Boltzmann equation in r2SCAN+U gives Mn2Mg11O13 (Immm) (remark: without scattering by spins) a directionally averaged κ_L at 300 K (BTE, r2SCAN+U) of 18.66 W/mK.
DFT (r2SCAN) gives CuBiS2 (Pnma) a bulk modulus K of 56 GPa.
DFT (r2SCAN) gives Ga4GeSb2Te (I-4) (temperature: 300) a c-axis κ_lat at 300 K from first-principles Boltzmann transport (r²SCAN) of 11.89 W/mK.
r2SCAN+rVV10 gives Y5AlTe4 (I4/m) a volume per atom of 28.9 A^3/atom.